Calculated properties

| formula | space group | system | expt. | functional | remark | bulk modulus [GPa] |
|---|---|---|---|---|---|---|
| orthorhombic TaW7 | Cmmm | - | - | GFN1-xTB (tight binding) | - | 327 |
| trigonal BaZn7O8 | P3m1 | - | - | MACE-MPA-0 (machine-learned potential) | - | 105 |
| tetragonal CrNi5P | P4/mmm | - | - | MACE-MPA-0 (machine-learned potential) | - | 189 |
| monoclinic AsSbSTe2 | Cm | - | - | PET-OMat-S (machine-learned potential) | doubtful: it relaxed to a cell whose proportions differ from the given one's by over 8% | 16 |
| trigonal LaScCu2O4 | P-3m1 | - | - | PBEsol | - | 120 |
| CO2-III | Cmce | - | CO2 (I, Pa-3): bulk modulus 6.1 GPa | PBEsol+D3 | - | 13 |
| rhombohedral Fe2Co2Si | R-3m | - | - | PBEsol | - | 229 |
| hexagonal Mo3GaC2 | P6_3/mmc | on the lattice of Cr3GaC2 | - | r²SCAN | - | 430 |
| monoclinic Mg3Y2Lu2Co2 | C2/m | C2/m order with 75% unlike pairs | - | PBEsol | - | 52 |
| NaCl-type SrO | - | - | bulk modulus 87.3 GPa (298 K, adiabatic) | rev-vdW-DF2 | - | 88 |
| NbAg4 | I4/m | - | - | r²SCAN | - | 128 |
| trigonal Zr6Ge2N | P-31m | - | - | PBEsol | - | 103 |
| NaTl2TaSe4 | I-42m | - | - | PET-OMat-S (machine-learned potential) | - | 20 |
| cubic TaRhCoZn | F-43m | - | - | r²SCAN | doubtful: the cell is unstable against strain in DFT | 208 |
| trigonal Ta2VSiC4 | P3m1 | - | - | r²SCAN | - | 216 |
| MgSc2N | P63/mmc | - | - | MACE-MPA-0 (machine-learned potential) | - | 64 |
| rhombohedral Mg3Al2O6 | R3m | - | - | PBEsol | - | 159 |
| Pd7Ag | Fm-3m | - | - | GFN1-xTB (tight binding) | - | 144 |
| tetragonal TaFeNi2 | P4/mmm | - | - | PET-OMat-S (machine-learned potential) | - | 195 |
| monoclinic K2PbCl4 | C2/m | on the lattice of Rb2PbCl4 | - | PBEsol | - | 7 |
| trigonal In2Al4As5P | P3m1 | on the lattice of Ga2Al4As5P | - | PBEsol | - | 92 |
| orthorhombic BaSn3S4 | Cmmm | - | - | AM05 | - | 54 |
| tetragonal EuMgAl3 | I-4m2 | - | - | SevenNet-0 (machine-learned potential) | - | 47 |
| tetragonal TiRhCo2 | P4/mmm | - | - | SevenNet-l3i5 (machine-learned potential) | - | 182 |